DFT results

r2SCAN+D3(BJ) run on Ba₂Mg₂Ga(001) (C2/c, #15), slab thickness = 11.2 Å finished: electron work function = 2.7 eV
r2SCAN+D3(BJ)-ATM+SOC run on La₂Cu₂AlGa₅ (Amm2, #38) finished: mean atomic volume = 19 Å³/atom
DFT-r2SCAN run on Sr2HfBiO6 (C2/m) finished: crystal density = 7.468 g/cc, average nearest-neighbor distance = 2.171 Å, a-axis length = 10.18 Å, b-axis length = 5.917 Å, lattice parameter c = 5.948 Å, lattice angle β of the conventional cell = 125.2 °
DFT-PBEsol run on Ti₂Mo₂Ru (I4/mmm, #139) finished: N(E) within ~0.2 eV of EF = 0.481 states/eV per atom, Hill-averaged shear modulus GH = 110.7 GPa, E_Hill = 284.7 GPa, second-order elastic constant C11 = 429.9 GPa, second-order elastic constant C12 = 113.7 GPa, second-order elastic constant C13 = 128.3 GPa